Computed values

YSc4N5 (yttrium scandium nitride) (space group R-3m) (-0.5% axial strain in the [0001] direction) was studied in PBEsol, where its length of lattice vector a equals 3.222 angstrom, its c-axis length equals 39.22 angstrom, its density ρ equals 4.786 g/cm3, its mean nearest-neighbor separation equals 2.264 angstrom, its distance from yttrium to the closest atom in its first coordination shell equals 2.352 angstrom and its distance from Y to its farthest first-shell neighbor equals 2.352 angstrom.

BiSb3SeTe5 (space group R3m) (+3% axial strain in the [1-100] direction) was studied in PBEsol0 (remark: doubtful: the step to a band edge, which was taken from another method's bands, may not hold here), where its computed lowest direct band-gap energy E_dir equals 0.549 eV.